{"formula": "VNO", "sg": "P21/c", "case": "on the lattice of NbNO", "xc": "r2SCAN meta-GGA", "avg. NN distance at the V site (7 neighbors) [Å]": 2.130}
{"formula": "PRuSe", "sg": "P21/c", "case": "(001) in-plane biaxial strain of +0.75%", "xc": "PET-OMat-S (machine-learned potential)", "energy difference ΔE with respect to the unstrained lattice [meV atom⁻¹]": 2.277, "average in-plane normal stress (+ tensile, − compressive) [GPa]": 2.826}